Calculated properties

ZrB₂ (zirconium boride) (No. 191), AlB₂ structure, under uniaxial tensile stress along [21̄1̄0] by DFT (r2SCAN) → distance between the B-B neighbours that the load stretches most (at 0% tensile strain) 1.829 Å, distance between the B-B neighbours that the load stretches most (at 1% tensile strain) 1.843 Å, distance between the B-B neighbours that the load stretches most (at 2.5% tensile strain) 1.866 Å, distance between the B-B neighbours that the load stretches most (at 5% tensile strain) 1.905 Å, distance between the B-B neighbours that the load stretches most (at 7.5% tensile strain) 1.945 Å, distance between the B-B neighbours that the load stretches most (at 10% tensile strain) 1.986 Å